Calculated properties

formula, space group, system, functional, remark, local spin population from Voronoi analysis [electrons]
ordered Hf0.5Zr0.5O2, "Pc, monoclinic", "defect pair of a lanthanum dopant on a zirconium site and an yttrium dopant on a hafnium site, polar orthorhombic phase, Hf and Zr in alternate (001) planes, charge -1, spin 1/2, about C1 symmetry, nucleus: Hf with 7 O at 2.02 to 2.27 Å, 4.01 Å from the atom with the most spin", r2SCAN on HSE06 geometries, this charge is never the stable one, 0.006
zincblende GaP, "F-43m, cubic", "defect pair of a gallium vacancy and hydrogen in an interstitial position, charge 0, spin 1, about C3v symmetry, nucleus: P with 3 Ga at 2.34 to 2.36 Å, with the most spin, mean of 3 alike", r2SCAN on HSE06 geometries, -, 0.405